Calculated properties

With r²SCAN+rVV10 on rescaled rev-vdW-DF2 geometries, we obtain for Mg substituting for one Sc atom in the outermost atomic layer of Sc-terminated ScSi(010) (axes c < a < b) (remark: the same calculation in rev-vdW-DF2 missed its lab check on pure metals; reference state: run without spin, though it may be magnetic) a segregation energy (from the like site 4.8 Å deep, negative if this site is favored) of -0.58 eV.